Calculated properties

Ir(hfac)(CO)2 adsorbed on Ir(111) precovered with 6.2 CH3 per nm² (1.61 nm² cell, hfac: hexafluoroacetylacetonate) was studied in rev-vdW-DF2, where its length of the longest C-F bond within the adsorbed species equals 1.36 Å.